DFT results

compound & system & theory & remark & magnitude of the difference between its faces' vacuum levels [eV] & change in ionisation energy from the bare film (from the bulk band edge, mean of both faces) [eV] \\
\hline
freestanding (001)-oriented tetragonal ZrO$_2$ (P42/nmc) thin film with a thickness of 6 cation layers & Miller indices referred to a 3.6 × 3.6 × 5.2 Å cell, NH substituted for O, 1 per 26 Å² surface cell on each side & r²SCAN+rVV10 & not checked against measurements; sensitive to the arrangement of H & 0.00 & -0.99 \\